Calculated properties

Formula, Space group, Theory, Unscreened Drude plasma frequency ħω_p [eV], Lowest bare plasma energy over all polarisations [eV], Lowest plasmon energy [eV], −Re(ε)/Im(ε) at a wavelength of 633 nm, Solar absorptance of an opaque sample [%], Luminous transmittance T_lum for a 10 nm thin film [%]
Mg5In2Si2, Cmce, r2SCAN meta-GGA, 4.40, 2.83, 12.77, 0.41, 31, 16